Within r2SCAN on r2SCAN+rVV10 geometries, an N atom (in H4HfN2; bonded to 2 H and Hf; one of 2 alike) of the adsorbed product of the step N-H* + N-Hf(NH2)3* → (N)2Hf(NH2)2* + NH3 (earlier: HfCl4 binds at N-H and loses Cl as HCl, then NH3 replaces the grafted group's Cl with NH2, releasing HCl (three times)) on (0001) face of beta-Si3N4 bearing 6.0 NH2 and 6.0 NH species per square nanometre (surface coverage 0.67 nm⁻²) (remark: the product may have lower forms) is found to have an initial-state Bader charge of N (no core hole) of -1.41 e, a Bader charge of N with the core hole (hole charge included) of -1.29 e, an increase in the adsorbate's Bader electron population with the core hole (an overestimate of the charge transfer) of 0.25 and an initial-state ΔBE(N 1s) range across like atoms (max − min) of 0.16 eV.
An N atom (bonded to 2 C and Zr, and to Mo of the surface; one of 3 alike) of intact adsorbed ZrCp(NMe2)3 on clean Mo(110) (surface coverage 0.89 nm⁻²) was studied in r2SCAN on r2SCAN+rVV10 geometries, where its initial-state Bader charge of N (no core hole) equals -1.28 e, its Bader charge of N with the core hole (hole charge included) equals -1.22 e, its increase in the adsorbate's Bader electron population with the core hole (an overestimate of the charge transfer) equals 0.64 and its initial-state ΔBE(N 1s) range across like atoms (max − min) equals 0.16 eV.
Within r2SCAN meta-GGA, a silicon atom occupying an aluminum lattice site in wurtzite aluminium nitride [P63mc] (charge -1, atom: N with 1 Si at 1.80 Å and 3 Al at 1.86 to 1.98 Å, 1.8 Å from the defect) is found to have a ground-state partial charge on nitrogen from Bader analysis of -2.38 e and a change in N Bader charge relative to the perfect crystal of 0.02 e.
Within r2SCAN on r2SCAN+rVV10 geometries, an N atom (in C4H12NSi; bonded to 2 C and Si, and to Si of the surface) of reacted SiMe2(NMe2)2 (split into C4H12NSi (on Ge and Si) and C2H6N (on Si)) on clean Si0.5Ge0.5(100)-p(2×2) with buckled dimers (surface coverage 0.82 nm⁻²) (remark: one random arrangement of the alloy; other products may be lower) is found to have an initial-state Bader charge of N (no core hole) of -1.57 e, a Bader charge of N with the core hole (hole charge included) of -1.37 e and an increase in the adsorbate's Bader electron population with the core hole (an overestimate of the charge transfer) of 0.33.
An N atom (in C11H22HfN3; bonded to 2 C and Hf; one of 2 alike) of reacted HfCp(NMe2)3 (split into C11H22HfN3 (on Al and Ru) and H (on Ru)) on bare RuAl(110) (coverage 1.00 per nm²) was studied in r2SCAN on r2SCAN+rVV10 geometries (remark: other products may be lower), where its initial-state Bader charge of N (no core hole) equals -1.28 e and its initial-state ΔBE(N 1s) range across like atoms (max − min) equals 0.12 eV.
An N atom (in C2H7N, which has no bond to the surface; bonded to H and 2 C; donating an H bond to O) of reacted Zr(NMe2)4 (split into C6H18N3Zr (on Hf and O) and C2H7N (with H from the slab, with no bond to the surface)) on hydroxylated (-111) face of monoclinic-phase HfO2 bearing 2.3 terminal and 2.3 bridging OH groups per square nanometer (surface coverage 0.76 nm⁻²) was studied in r2SCAN on r2SCAN+rVV10 geometries (remark: other products may be lower), where its initial-state Bader charge of N (no core hole) equals -1.18 e, its Bader charge of N with the core hole (hole charge included) equals -1.17 e and its increase in the adsorbate's Bader electron population with the core hole (an overestimate of the charge transfer) equals 0.09.
Within r2SCAN meta-GGA, nitrogen at an interstitial site in alpha-aluminium oxide (charge +3, atom: N with 3 O at 1.42 to 1.46 Å and 2 Al at 2.19 to 2.29 Å, part of the defect) (remark: metastable, as the same atoms form a lower defect) is found to have a ground-state partial charge on nitrogen from Bader analysis of 0.39 e.
An N atom (in C10H24N3W; bonded to 2 C and W) of the adsorbed product of the step O-H* + W(NtBu)2(NMe2)2 → O-W(NtBu)2(NMe2)* + HNMe2 on (101) face of alpha-cristobalite SiO2 carrying 4.9 hydroxyls per square nanometre as single silanols (surface coverage 0.61 nm⁻²) was studied in r2SCAN on r2SCAN+rVV10 geometries (remark: the product may have lower forms), where its initial-state Bader charge of N (no core hole) equals -1.24 e, its Bader charge of N with the core hole (hole charge included) equals -1.17 e and its increase in the adsorbate's Bader electron population with the core hole (an overestimate of the charge transfer) equals 0.12.
Within r2SCAN on r2SCAN+rVV10 geometries, an N atom (bonded to 2 Si and In) of gaseous (bis(trimethylsilyl)amido)diethylindium (InEt2(hmds)) (isolated gas-phase molecule) is found to have an initial-state Bader charge of N (no core hole) of -2.12 e and a Bader charge of N with the core hole (hole charge included) of -1.62 e.
Within r2SCAN on r2SCAN+rVV10 geometries, an N atom (bonded to 2 H and N, and to Si of the surface) of intact adsorbed N2H4 on bare, unpassivated NiSi(010) (space group No. 62, Pnma setting, b shortest) (surface coverage 0.89 nm⁻²) (remark: the thin slab distorts; the surface is metastable, as it has a lower form; at best metastable, as a reacted form is lower) is found to have an initial-state Bader charge of N (no core hole) of -1.09 e, a Bader charge of N with the core hole (hole charge included) of -1.14 e and an increase in the adsorbate's Bader electron population with the core hole (an overestimate of the charge transfer) of 0.45.
Within r2SCAN meta-GGA, N on O's site next to interstitial H in monoclinic ZrO2 [P21/c] (charge 0, on the O site with 3 Zr at 2.05 to 2.16 Å, atom: N with 1 H at 1.03 Å, 3 Zr at 2.13 to 2.22 Å and 3 O at 2.60 to 2.76 Å, part of the defect) is found to have a ground-state partial charge on nitrogen from Bader analysis of -1.53 e.
Within r2SCAN on r2SCAN+rVV10 geometries, an N atom (bonded to 2 C and Zr; accepting an H bond from O; one of 3 alike) of intact adsorbed Zr(NMe2)4 on InGaZnO4 (amorphous, 6.9 surface OH per nm²) (surface coverage 0.86 nm⁻²) (remark: one small patch, and a learned potential made the glass; the surface is metastable, as it has a lower form; at best metastable, as a reacted form is lower) is found to have an initial-state Bader charge of N (no core hole) of -1.29 e, a Bader charge of N with the core hole (hole charge included) of -1.21 e, an increase in the adsorbate's Bader electron population with the core hole (an overestimate of the charge transfer) of 0.16 and an initial-state ΔBE(N 1s) range across like atoms (max − min) of 0.46 eV.
An N atom (bonded to 2 C and Zr, and to Si of the surface; one of 2 alike) of intact adsorbed Zr(NMe2)4 on adsorbate-free Si(100) with buckled Si-Si dimers in a p(2×2) arrangement (surface coverage 0.85 nm⁻²) was studied in r2SCAN on r2SCAN+rVV10 geometries, where its initial-state Bader charge of N (no core hole) equals -1.53 e, its Bader charge of N with the core hole (hole charge included) equals -1.35 e and its increase in the adsorbate's Bader electron population with the core hole (an overestimate of the charge transfer) equals 0.23.
Within r2SCAN meta-GGA, the carbon–vacancy complex (C_B–Va_B) in c-boron nitride (charge -2, atom: N with 1 C at 1.39 Å and 2 B at 1.51 Å, 1.4 Å from the defect) is found to have a ground-state partial charge on nitrogen from Bader analysis of -1.74 e and a change in N Bader charge relative to the perfect crystal of 0.45 e.
One N atom captured by the Al monovacancy in Al3Sc (scandium trialuminide) [Pm-3m] (N coordinated by 3 Al and 2 Sc) was studied in r2SCAN meta-GGA, where its partial charge on nitrogen from Bader analysis equals -2.41 e and its volume of the N atom's Bader basin equals 16.1 Å^3.
Within r2SCAN on r2SCAN+rVV10 geometries, a surface N atom (bonded to 6 Ti; 2.3 Å below the surface's top heavy atom; one of 12 alike) of TiN(111), with a full layer of F in the places of the next N (remark: an idealized termination) is found to have an initial-state Bader charge of N (no core hole) of -1.85 e and a Bader charge of N with the core hole (hole charge included) of -1.54 e.
Migration of the nitrogen interstitial in Hf (hafnium metal) [P63/mmc] (at the highest-energy saddle point for 3D diffusion, N coordinated by 3 Hf) was studied in r2SCAN meta-GGA, where its partial charge on nitrogen from Bader analysis equals -1.74 e and its volume of the N atom's Bader basin equals 12.7 Å^3.
Within r2SCAN meta-GGA, fluorine at an interstitial site in wurtzite gallium(III) nitride (charge +1, atom: N with 1 F at 1.52 Å and 3 Ga at 1.96 to 2.00 Å, 1.5 Å from the defect) is found to have a ground-state partial charge on nitrogen from Bader analysis of -0.81 e and a change in N Bader charge relative to the perfect crystal of 0.80 e.
Within r2SCAN meta-GGA, an N atom (bonded to 6 Ti at 2.07 to 2.36 Å; 2.2 Å into the electrode from the electrode's outer plane) in a stack of TiN(001)–amorphous Ta2O5–TiN(001) junction with O added at an areal density of 5.2 nm⁻² (remark: one small model of the interface) is found to have a ground-state atoms-in-molecules (AIM) charge on N of -1.79 e.
An N atom (in N2, which has no bond to the surface; bonded to N; accepting an H bond from O; one of 2 alike) of reacted N2O (split into N2 (with no bond to the surface) and OH (with H from the slab, on Si)) on 4H-SiC(0001) with a full monolayer of hydrogen atop the surface silicon atoms (surface coverage 1.02 nm⁻²) was studied in r2SCAN on r2SCAN+rVV10 geometries (remark: other products may be lower), where its initial-state Bader charge of N (no core hole) equals -0.19 e.
An N atom (in C5H9N2, which has no bond to the surface; bonded to 3 C; one of 2 alike) of reacted 1,3-dimethylimidazol-2-ylidene (turned into C5H9N2 (with H from the slab, with no bond to the surface)) on Ru(0001) slab with H adatoms in threefold fcc sites at full monolayer coverage (surface coverage 0.99 nm⁻²) was studied in r2SCAN on r2SCAN+rVV10 geometries (remark: other products may be lower), where its initial-state Bader charge of N (no core hole) equals -1.33 e.